Calculated properties

We ran rev-vdW-DF2 on atomic Cu on a single PtS2 sheet (1T polytype, isolated adatom) (remark: the same calculation in r2SCAN+rVV10 missed its lab check on barriers) and found that its hopping diffusion barrier E_hop along the lowest-barrier direction is 0.194 eV.